Calculated properties

* B3 aluminium antimonide, aluminum-site sodium, substitution level 1/16: PBEsol (remark: doubtful: the moment doesn't fit the electron count, so bands are partly filled on this k-mesh) net spin magnetisation per cell 0.888 μ_B, max. atomic spin moment m_s 0.059 μ_B
* TiS3 (titanium trisulphide) (P21/m, No. 11), sulfur-site cobalt (site 3 of 3), substitution level 1/24: PBEsol net spin magnetisation per cell 1 μ_B, max. atomic spin moment m_s 1.645 μ_B